Crystal; Case; Theory; Length of the new Hf-O bond in the product [Å]; Length of the new Cl-Zr bond in the product [Å]
hydroxylated (1̄11) surface of monoclinic ZrO₂, with 4.5 bridging OH groups per nm²; reaction HfCpCl3 → Hf(C5H5)Cl2* + Cl* (HfCpCl3 = trichloro(cyclopentadienyl)hafnium), 1.33 nm² cell; r2SCAN+rVV10; 2.05; 2.64